Compound; Symmetry; Functional; Result
Ag10SiGe; #44; AM05; volume 17 Å³/atom
MgZnHg4Se4Te2; Cm; HISS; theoretical smallest direct gap 1.044 eV